{"compound": "fluorinated monoclinic HfO2(-111), with 18.3 F per nm²", "system": "surface Hf atom (bonded to 4 F and 4 O; 2.2 Å below the adsorbate-free surface's top heavy atom) beside intact adsorbed WF6, coverage 0.76 per nm²", "method": "r2SCAN on r2SCAN+rVV10 geometries", "remark": "the surface is metastable, as it has a lower form; a bond of the surface opens", "ground-state Bader charge of Hf [e]": 2.73, "q_Bader(Hf) with the core hole (hole charge included) [e]": 2.93}